DFT results

GLLB-SC predicts that the (10-10) surface of 2H-SiC in P63mc (8.0 Å film, hydrogen-capped) has a computed band gap of 4.8 eV. In experiments on bulk SiC (2H, P63mc), the band gap is 3.2 eV.
PET-OMAD-S+D3(BJ) (machine-learned potential) predicts that a 2D form of MoSSe in P-3m1, trigonal (3 layers) has a cleaving energy of 0.9 J/m².
PET-OMat-S (machine-learned potential) predicts that PtSTe in P3m1, trigonal has a volume of 22 Å³/atom.
GGA-PBE gives a neutral Ge vacancy (site 1 of 5) in Si6CGe5 in P3m1, trigonal (36-atom cell) an average outward displacement of the defect's nearest neighbors of -0.430 Å and a displacement d_max of the most displaced host atom of 0.455 Å.